rhombohedral ZrSe₂ [R3m] was studied in rVV10, where its D(E) averaged from about 0.2 eV below to about 0.2 eV above EF equals 0.598 states/eV per atom and its ⟨vF⟩ equals 1.424 10⁵ m/s.
Within rev-vdW-DF2, monoclinic Ta₃ZrC₂ [C2/m] is found to have a D(E) averaged from about 0.4 eV below to about 0.4 eV above EF of 0.519 states/eV per atom.
Within r2SCAN, tetragonal Ni₂ScSi₃ [I4/mmm] is found to have an a-axis lattice constant of 3.784 Å, a unit-cell parameter c of 23.55 Å, a crystallographic density Dx of 4.856 g cm⁻³ and a mean NN distance of 2.344 Å.
cubic Hf₄B₃C [Pm3̄m] was studied in HSE06, where its D(E) averaged from about 0.2 eV below to about 0.2 eV above EF equals 0.352 states/eV per atom.